DFT results

formula, system, functional, remark, "log10 of the rate of crossing the barrier in s⁻¹ (from the gas at 1 Torr, per free site, 25 °C)", "log10 of the rate of crossing the barrier in s⁻¹ (from the gas at 1 Torr, per free site, 250 °C)", "log10 of the rate of crossing the barrier in s⁻¹ (from the gas at 1 Torr, per free site, 600 °C)", "log10 of the rate constant of crossing the barrier in s⁻¹ (from the adsorbed state, 25 °C)", "log10 of the rate constant of crossing the barrier in s⁻¹ (from the adsorbed state, 250 °C)", "log10 of the rate constant of crossing the barrier in s⁻¹ (from the adsorbed state, 600 °C)"
H-terminated Si(100)-(2×1) (one H per dimer atom), "etch step (*Si)2(*SiH)Si(OH) + HF(g) → (*Si)(*SiH)SiF(OH) + *SiH (HF breaking the Si-Si back bond), 1.18 nm² cell", transition-state theory on HSE06-D3(BJ)//r2SCAN+rVV10 with a ωB97M-V cluster correction, r2SCAN+rVV10 missed its lab check on barriers; a lower path may exist, -21.1, -11.0, -5.5, -18.8, -5.5, 1.6